SiCl2I2(ads) → SiCl2I(ads) + I(ads) on CoSi2(110) with mixed Co/Si termination; RPBE//rev-vdW-DF2 (remark: not checked against measurements); reaction energy at infinite separation of the adsorbed species -1.25 eV
a-ZrO2 on a-Al2O3, Al atom (bonded to 4 O at 1.74 to 1.83 Å; 2.9 Å from the defect's centre; 1.7 Å into the amorphous Al2O3 from the interface) at an O vacancy (charge +2; 0.9 Å into the amorphous Al2O3 from the interface) in a stack; r²SCAN ΔSCF on HSE06 geometries (remark: atoms' shifts narrowly missed their lab check; one small model of the interface; includes a wider rearrangement of the stack; atoms move off their sites; the frozen core made Al's shifts 12% off in test molecules); Al 2p CLS vs. the same atom with the defect absent 0.47 eV
reaction (CH3)2NNH2* → N(CH3)2* + NH2* on Ru(0001) precovered with 2.9 tmm per nm², 1.02 nm² cell, tmm: trimethylenemethane; harmonic transition-state theory on optB88-vdW//rev-vdW-DF2 (remark: the same calculation in rev-vdW-DF2 missed its lab check on clean surfaces' barriers; any barrier to entering the layer is left out; may be too fast, as any rise to the separated fragments isn't counted); log10(reaction probability per collision from the gas) at 300 °C, site blocking by the layer ignored -5.0
vacancy-compensated Gd-doped Pca2₁ HfO2, Gd on 6.25% of cation sites and vacancies on 1.56% of O sites, in-plane lattice fixed to the polar phase's (001) plane at -2% biaxial strain, most stable orientation of this phase, one Hf30Gd2O63 special quasirandom structure; r²SCAN+rVV10 (remark: not checked against measurements); min(apc, bpc, cpc) 4.936 Å; intermediate-length cell edge in the pseudocubic setting 5.146 Å; longest cell edge in the pseudocubic setting 5.272 Å
reaction Al(hfac)* → Al* + hfac* on Al/Cu-terminated η2-CuAl(001) (axes b < c < a), hfac: hexafluoroacetylacetonate; harmonic transition-state theory on RPBE//rev-vdW-DF2 (remark: the barrier may be too low, as DFT didn't follow the whole path); log10 k_fwd (s⁻¹) at 200 °C -1.7; log10 k_fwd (s⁻¹) at 300 °C 0.9; log10 k_fwd (s⁻¹) at 400 °C 2.7; log₁₀(k_−1/s⁻¹), reverse step, per site with θ = 1 for each reacting adsorbate, T = 300 °C 2.2
SnF4(001) surface, ligand transfer F* + TiCl4 → Cl* + TiFCl3, which hands Cl to a top Sn atom (originally bonded to 6 F; already with 1 Cl in place of as many F), 1.65 nm² supercell; rev-vdW-DF2//r²SCAN+rVV10 (remark: r2SCAN+rVV10 missed its lab check on barriers; a lower path may exist; the saddle may be that of another motion); Ea from the adsorbed state 0.39 eV; ΔETS (relative to the separated reactants) 0.14 eV; ETS − E_products(ads) 0.10 eV
WSi2 [I4/mmm], Nb_Si center, element-rich limits at μi = μi(pure element) or where a vacancy formation energy reaches zero, other compounds neglected; RPBE on r²SCAN geometries (remark: not checked against measurements; may not be converged with the cell's size); dissolution energy of Nb from bulk Nb (W-rich) 2.14 eV; dissolution energy of Nb from bulk Nb (Si-rich) 2.59 eV
GaMe3 adsorbed on bare TiC(100), coverage 0.82 per nm², intact; r²SCAN+rVV10 (remark: at best metastable, as a reacted form is lower in r2SCAN+rVV10); deformation energy of the surface 0.11 eV; adsorbate distortion energy 0.78 eV; interaction energy of adsorbate and substrate frozen in their adsorbed geometries -2.43 eV; Ec^nl contribution to E_ads -0.51 eV
gas-phase dissociative ionization of Fe(CO)3(thf) forming the Fe(CO)3⁺ ion and neutral tetrahydrofuran plus 2 e⁻, thf: tetrahydrofuran; B2GP-PLYP-D3(BJ)//ωB97X-D3(BJ) (remark: not checked against measurements; spin-contaminated); thermochemical threshold Eth(0 K) 7.94 eV
reaction [Ga(CH3N5)2(OH)2(H2O)2]⁺ ⇌ [Ga(CH2N5)(CH3N5)(OH)2(H2O)] + H2O + H⁺ in aqueous solution, ligand, in any protonation state: 5-aminotetrazolate; PBE0-D3(BJ)/SMD//B3LYP-D4 with 12 explicit outer waters (remark: the same calculation in ωB97M-V/SMD missed its lab check; the method's mean absolute error on like measurements is 2.2 log units; a structure keeps a stray imaginary mode); pKa (25 °C) 2.5
diffusion of the pair of substitutional Co and a vacancy on Ru sites along the Σ3 (111)[1-10] symmetric tilt grain boundary in CsCl-type RuAl; r²SCAN (remark: not checked against measurements); migration barrier Em, [1-10] direction 2.21 eV; migration barrier Em, [11-2] direction 2.21 eV; excess migration barrier over bulk for the easiest direction -0.01 eV; migration barrier in the easiest direction minus the bulk's, plus the segregation energy -0.80 eV
reaction Ti(N(CH3)2)3(Cp)* → Ti(CH3NCH2)(N(CH3)2)2(Cp)* + H* on Si-terminated C54-TiSi2(111) precovered with 13.2 H per nm², supercell area of 1.82 nm²; harmonic transition-state theory on r²SCAN+rVV10//rev-vdW-DF2 (remark: the same calculation in rev-vdW-DF2 missed its lab check on clean surfaces' barriers; the surface itself rearranges; the layer rearranges into a lower form than its reference; the layer has a lower arrangement that the search missed; counts from the reactant's rearranged layer; the top may be too high, as its layer is in a higher form than the reactant's; the search may have missed a lower arrangement of the layer; may include a further rebuilding of the surface; no saddle, and the path may rise further; may be too fast, as any rise to the separated fragments isn't counted); log10 k_fwd (s⁻¹) at 200 °C 0.4; log10 k_fwd (s⁻¹) at 300 °C 2.3; log10 k_fwd (s⁻¹) at 400 °C 3.7
fluorinated monoclinic HfO2(-111) surface (18.3 F/nm²), surface O atom (bonded to 2 Hf; 3.6 Å below the adsorbate-free surface's top heavy atom) beside intact adsorbed SiH(NMe2)3, θ = 0.76 nm⁻²; HSE06 ΔSCF on r²SCAN+rVV10 geometries (remark: its lab check passed, but had no case like this; the surface is metastable, as it has a lower form; a bond of the surface opens); O 1s core ionization energy (relative to the vacuum level of the surface with no adsorbate, calibrated using one experimental peak) 536.91 eV; O 1s binding energy shift relative to the substrate peak -1.04 eV
amorphous InGaZnO_x (In/Ga/Zn molar ratio 3/2/1), O atom (neighbours Ga at 1.88 Å (which has 3 O), Zn at 1.93 Å (4 O), In at 2.14 Å (6 O); 2.49 Å from the defect) at an O vacancy holding one H (charge -1; as H on metal; the missing O was bonded to 2 In and 2 Ga; nearest metals Ga at 1.6 Å, In at 2.1 Å, Ga at 2.2 Å, In at 2.8 Å and Zn at 3.4 Å); r²SCAN (remark: such values missed their lab check; a learned potential made the glass; it may ionize in a larger cell; metals trap two of the electrons, and in HSE06 such forms are almost never as stable as charge +1); ¹⁷O quadrupolar coupling constant C_Q 4.14 MHz; EFG asymmetry parameter η 0.37
(001)-oriented ferroelectric PbZr0.5Ti0.5O3 film (P4mm) sandwiched between short-circuited cobalt-terminated CoAl(001) electrodes, 17 cation planes thick, ending in PbO, ordered alloy, CsCl-type CoAl strained to fit the film, abrupt single-domain model; PBEsol on r²SCAN+rVV10 geometries (remark: not checked against measurements; sensitive to spin); out-of-plane electric field Ez inside the film (negative if antiparallel to P) -2.2 MV/cm
C [Fd-3m], Zr_C center, charge -1, spin 1/2, about D2d symmetry, nucleus: C with 4 C at 1.48 to 1.57 Å, 2.61 Å from the atom with the most spin, mean of 8 alike; r²SCAN on HSE06 geometries; site spin magnetisation (Voronoi-cell integration) 0.016 electrons